{"compound": "C10H9N3O2S", "space_group": "P-1", "method": "r2SCAN+rVV10 shifted to the HSE06 gap", "n_∞": 1.79, "electronic contribution to the dielectric constant": 3.22, "real part of the complex refractive index at 589 nm": 1.84, "double refraction at long wavelengths": 0.146, "birefringence at 589 nm": 0.155, "Abbe number (ν_d)": 22}
{"compound": "Mn2 Se6 Tl3 U1", "space_group": "C2/m", "method": "r2SCAN+rVV10", "Mn local moment [Bohr magnetons]": 4.38, "U local moment [Bohr magnetons]": 1.61}
{"compound": "Al2 Co2 Mn2 Pt1 Rh1", "space_group": "P-4m2", "method": "DFT (r2SCAN)", "CIELAB lightness L*": 75, "colour parameter a*": -4, "CIELAB b*": 0.00, "chroma in the CIE L*a*b* colour space": 4}
{"compound": "Ag1 La2 Se1", "space_group": "Cmcm", "method": "r2SCAN+rVV10", "ΔH_f [eV per atom]": -1.22}
{"compound": "Cr2 O8 U1 V1", "space_group": "Cmmm", "method": "r2SCAN+U shifted to the HSE06 gap", "calculated absorption onset relative to the band gap [eV]": 0.63, "optical absorption edge at 10 μm⁻¹ (direct transitions only) [eV]": 2.88, "absorption coefficient at 589 nm from direct transitions [per μm]": 0.00, "ideal PCE at 0.5 μm absorber thickness (direct transitions only) [%]": 10.5}
{"compound": "F5 O1 Rb2 Tl1 Zr1", "space_group": "I4mm", "method": "DFT (r2SCAN)", "electron density-of-states effective mass [m0]": 7.3, "effective density of states in the conduction band at 300 K [per cm³]": 4.9e+20, "E_CB2 − E_CB1 [eV]": 0.18, "hole effective mass m_p* [m0]": 1.0, "m*_DOS,h [m0]": 5.0, "effective density of states in the valence band at 300 K [per cm³]": 2.8e+20}
{"compound": "KLiYCl5", "space_group": "C2/c", "method": "DFT (r2SCAN)", "r2SCAN-calculated gap in the absence of spin-orbit effects [eV]": 5.36}
{"compound": "Bi1 Na1 O8 Se2", "space_group": "C2/m", "method": "DFT (r2SCAN)", "calculated minimum direct energy gap [eV]": 3.95, "calculated electronic band gap E_g with SOC included [eV]": 3.19}